Computed values

With DFT (LDA), we obtain for polar orthorhombic Hf0.5Zr0.5O2 (space group Pca2_1) with 12.5% of the cations replaced by Gd and 6.25% of the anions replaced by F (fully relaxed, single Hf14Zr14Gd4O60F4 SQS) (remark: not checked against measurements) a lattice constant a of 5.233 Å, a lattice constant b of 5.046 Å and a lattice constant c of 5.078 Å.
Calculations on gaseous SiH(NH2)2 (name: diamidohydridosilicon) with binary-encounter-Bethe (BEB) theory on G0W0 levels//ωB97X-D3(BJ) (remark: not checked against measurements) yield a total electron-impact ionization cross section at 8 eV of 0.0833 Å², a total electron-impact ionization cross section at 10 eV of 0.414 Å², a total electron-impact ionization cross section at 12 eV of 1.03 Å², a total electron-impact ionization cross section at 15 eV of 2.18 Å², a total electron-impact ionization cross section at 20 eV of 4.25 Å² and a total electron-impact ionization cross section at 30 eV of 7.14 Å².
With DFT-HSE06, we obtain for Os on Si's site in 4H-SiC [P63mc] (4H polytype, charge -1, spin 1/2, on the hexagonal site of Si, about Cs symmetry, nucleus: Si with 4 C at 1.85 to 1.90 Å, 3.09 Å from the atom with the most spin, mean of 2 alike) (remark: the isotropic part lacks core polarization) a principal ²⁹Si hyperfine value (smallest in size) of -17.4 MHz, a principal ²⁹Si hyperfine value (middle in size) of -18.4 MHz and a principal ²⁹Si hyperfine value (largest in size) of -22.3 MHz.
With DFT-r2SCAN, we obtain for a Ga atom (bonded to 5 O; 3.44 Å from the defect) at an O vacancy holding one H (charge -1; as H on metal; the missing O was bonded to 1 In, 2 Ga and 1 Zn; nearest metals Ga at 1.5 Å, Zn at 1.7 Å, In at 2.4 Å, Ga at 2.5 Å and Ga at 2.9 Å) in InGaZnO4 in the amorphous phase (remark: not checked against measurements; a learned potential made the glass; it may ionize in a larger cell; metals trap two of the electrons, and in HSE06 such forms are almost never as stable as charge +1; without the cell's charged background, about 0.2 eV higher per unit of positive charge; with the core hole its sign may differ) an initial-state Ga 1s binding-energy shift (relative to its element's mean in the defect-free film) of 0.02 eV and an initial-state Ga 1s binding-energy shift (relative to the same atom without the defect) of -0.04 eV.
With DFT-r2SCAN, we obtain for Cu migration by the vacancy mechanism in ZrSi2 [Cmcm] (on Zr's site, paired with a vacancy of Zr, axes c < a < b) (remark: not checked against measurements) a solute-vacancy binding energy (positive if they attract) of -0.08 eV.
Calculations on the etch step (*Si)SiF3 + Cl(g) → *Si• + SiClF3(g) (Cl• breaking the last Si-Si back bond; once the site has reacted with 2 F2) on Si(100)-(2×1) passivated with one F per dimer atom (two per dimer) (1.18 nm² supercell) with rev-vdW-DF2//r²SCAN+rVV10 (remark: r2SCAN+rVV10 missed its lab check on barriers; a barrierless path may exist; semilocal DFT tends to lower or remove radicals' barriers) yield an activation barrier (from the adsorbed state) of 0.05 eV.
Calculations on diffusion of interstitial Ge in tetragonal IrO2 (iridium oxide) [P4_2/mnm] with DFT-r2SCAN yield a Bader charge of Ge (in the lowest state) of 2.23 e, a magnetic moment of Ge (in the lowest state) of 0 μB, a relaxation volume (in the lowest state) of 13.5 Å³ and a shortest Ge-O distance (in the lowest state) of 1.73 Å.
Calculations on Si on Hf's site next to Y on Hf's site in monoclinic HfO2 [P21/c] (charge 0, spin 1/2, about C1 symmetry, nucleus: Hf with 7 O at 2.05 to 2.23 Å, 2.16 Å from the atom with the most spin) with DD-PBE0 on HSE06 geometries (remark: a lower, rearranged state exists) yield a net spin on the atom (in its Voronoi cell) of -0.004 electrons.
Calculations on gaseous [InF3]2 (name: indium trifluoride dimer) with binary-encounter-Bethe (BEB) theory on Hartree-Fock orbitals with an ωB97M-V threshold (remark: this method missed its lab check; its ionization threshold is unsure) yield a peak total electron-impact ionization cross section of 12.1 Å².
With PBEsol on r²SCAN geometries, we obtain for Ag migration by the vacancy mechanism in NbB2 [P6/mmm] (on Nb's site, paired with a vacancy of Nb) (remark: the same calculation in r2SCAN missed its lab check; an upper bound) an activation energy of diffusion at a fixed vacancy concentration of 5.64 eV.
With DD-PBE0 on r²SCAN geometries, we obtain for an extra Rh atom in amorphous Si2N2O (charge +3, Fermi level at mid-gap, mean over cells' lowest sites) (remark: not checked against measurements; a learned potential made the glass; the guest binds to a flaw of the glass in some cells) a solution energy (against a free Rh atom) of 2.79 eV.
With r²SCAN+rVV10//rev-vdW-DF2, we obtain for the reaction Pt(PF3)* → Pt* + PF3* on Si-terminated PtSi(011) (axes b < a < c) precovered with 12.7 Pt per nm² (1.58 nm² cell) (remark: the same calculation in rev-vdW-DF2 missed its lab check on clean surfaces' barriers; the layer has a lower arrangement that the search missed; the barrier may be far too high, as the path may not begin at the reactant's lowest pose; the surface itself rearranges; counts from the reactant's rearranged layer; the top may be too high, as its layer is in a higher form than the reactant's; the layer is metastable; only an estimate, as no saddle converged) an energy of the transition state less that on the clean surface, both relative to the gas of -1.51 eV.
With rev-vdW-DF2, we obtain for H atom adsorbed on the mixed Co/Si-terminated CoSi(100) surface with 10.2 H/nm² preadsorbed (supercell area of 1.56 nm²) (remark: this method missed its lab check on clean surfaces; the clean surface's cell may differ in width) a change in adsorption energy from the clean surface (positive if weaker) of 0.23 eV.
Calculations on a free-standing β-Ga2O3 (100) slab (C2/m phase) with 6 cation layers (In-doped, 1 In for Ga per 35 Å² cell, dopants in the second cation plane, bare, 2 × 1 lateral supercell, indexing cell 12.2 × 3.0 × 5.8 Å) with LDA on r²SCAN+rVV10 geometries (remark: the same calculation in r2SCAN+rVV10 missed its lab check) yield a segregation energy from the film's middle (negative if favorable) of -0.063 eV per In.
Calculations on the reaction Ru(Me-amd)2(CO)2* → Ru(CH3NC(CH3)NCH2)(Me-amd)(CO)2* + H* on Ru(0001) precovered with 23.9 B per nm² (1.59 nm² cell, Me-amd: N,N'-dimethylacetamidinate) with rev-vdW-DF2 (remark: this method missed its lab check on clean surfaces' barriers; the surface itself rearranges; the saddle has no imaginary mode on a rigid slab; the search may have missed a lower arrangement of the layer) yield an activation barrier from the adsorbed reactant of 0.81 eV.
Calculations on Pt incorporated on the Al sublattice in sapphire (alumina) (charge -1, spin 1, about C3 symmetry, nucleus: O with 4 Al at 1.81 to 2.01 Å, 4.23 Å from the atom with the most spin, mean of 3 alike) with DD-PBE0 on HSE06 geometries yield an isotropic ¹⁷O hyperfine coupling a of -2.27 MHz, an axial ¹⁷O hyperfine coupling b (A∥ = a + 2b) of -0.42 MHz and a net spin on the atom (in its Voronoi cell) of 0.004 electrons.
With DFT-r2SCAN, we obtain for an O atom (bonded to 1 In, 1 Ga and 2 Zn; 2.57 Å from the defect) at interstitial H (charge -1; as H on metal; nearest metals In at 1.8 Å, Ga at 2.2 Å, Zn at 2.6 Å, Zn at 2.7 Å and Ga at 2.9 Å) in amorphous phase of In-Ga-Zn-O with 5:1:6 cation stoichiometry (remark: such values missed their lab check; a learned potential made the glass; usually not the lowest form at this charge) a quadrupole coupling C_Q of ¹⁷O of -4.03 MHz and a field-gradient asymmetry η of 0.53.
With BEEF-vdW on rev-vdW-DF2 geometries, we obtain for an ordered monolayer of the carboxylic acid C13H26O2 (R-COOH → RCOO* + ½ H2, R = dodecyl) on bare Cu(110) (3.72 molecules per nm², 1 per cell) (remark: not checked against measurements) a work function of the uncoated surface of 4.66 eV.
Calculations on the ligand transfer F* + B(CH3)3 → CH3* + BF(CH3)2, which hands CH3 to a top Si atom (originally bonded to 3 O and 1 F) on amorphous SiO2 with 4.1 F per nm² (1.45 nm² cell) with HSE06-D3(BJ)//r²SCAN+rVV10 (remark: r2SCAN+rVV10 missed its lab check on barriers; one patch of a glass that a learned potential made; the surface is metastable, as it has a lower form) yield an activation barrier (from the adsorbed state) of 2.04 eV, a transition-state energy (relative to the separated reactants) of 1.56 eV, a reverse barrier (from the adsorbed products) of 2.19 eV and an overall barrier (largest rise from any state to a later one, desorption included) of 2.04 eV.
Calculations on the Fe-N pair (Fe_Ga–N_i) in wurtzite gallium nitride (spin state with total moment 4 μB for defect charge +2 and 3 μB for defect charge +1) with DD-r²SCAN + one-dimensional multiphonon theory with HSE06 coupling (remark: may be a broken-symmetry spin state; other routes probably dominate; such values missed their lab check badly, and real capture can be far faster) yield a direct multiphonon capture cross-section at 300 K (hole capture at charge +1) of 9.5e-20 cm².
With DFT (LDA), we obtain for wurtzite ZnS with Ca on 16.7% of the cation sites (stress-free, one quasi-random Zn40Ca8S48 cell, lowest unconstrained path found for polarization reversal in 48 formula units) (remark: not checked against measurements) a switching barrier of 62.2 meV per formula unit.
Calculations on Mn on Zr's site in monoclinic ZrO2 [P21/c] (charge +1, spin 2, about C1 symmetry, nucleus: O with 1 Mn at 2.05 Å and 2 Zr at 2.36 to 2.37 Å, 2.05 Å from the atom with the most spin) with DFT-HSE06 yield an isotropic ¹⁷O hyperfine coupling a of -12.6 MHz, an axial ¹⁷O hyperfine coupling b (A∥ = a + 2b) of -32.2 MHz, a quadrupole coupling eQVzz/h of ¹⁷O of -13.6 MHz, a field-gradient asymmetry η of 0.49, a net spin on the atom (in its Voronoi cell) of 0.867 electrons and a net s spin on the atom (in its PAW sphere) of 0.012 electrons.
With CCSD(T)//ωB97X-D3(BJ), we obtain for the gas-phase ion-pair formation e⁻ + WCl4(NH2) → WCl4⁺ + NH2⁻ + e⁻ (remark: not checked against measurements) a thermochemical threshold energy at 0 K of 10.56 eV.
With r²SCAN+rVV10, we obtain for Y,V-codoped polar orthorhombic HfO2 (Pca2₁) with 3.12% Y and 3.12% V on the cation sites (stress-free boundary conditions, one quasirandom Hf30YVO64 simulation cell, whole-cell polarization switching that swaps polar and spacer layers) (remark: not checked against measurements) an energy of the reversed state relative to the start, with the dopants left in place of -0.6 meV per formula unit and a spontaneous polarization (half the charge switched along c) of 49.9 μC/cm².